monoclinic ZrO2, Ge–Sc complex (Ge_Zr–Sc_Zr), charge 0, spin 1/2, about C1 symmetry, nucleus: Zr with 7 O at 2.04 to 2.32 Å, 3.68 Å from the atom with the most spin; r2SCAN on HSE06 geometries (remark: a lower, rearranged state exists; the isotropic part is numerically unsure by about 3 MHz; the isotropic part lacks core polarization; in a test radical the isotropic part was over 25% off the all-electron value); ⁹¹Zr isotropic hyperfine coupling constant 3.41 MHz
HfZrO4 in Pc, C–La complex (C_O–La_Hf), polar orthorhombic phase, Hf and Zr in alternate (001) planes, charge 0, spin 1/2, on the O site with 2 Hf and 2 Zr at a mean 2.19 Å, about C1 symmetry, nucleus: Zr with 6 O at 2.05 to 2.18 Å and 1 C at 2.59 Å, 2.59 Å from the atom with the most spin; PBEsol on HSE06 geometries (remark: this charge is never the stable one; the isotropic part is numerically unsure by about 3 MHz; the isotropic part lacks core polarization); ⁹¹Zr isotropic hyperfine coupling constant -28.4 MHz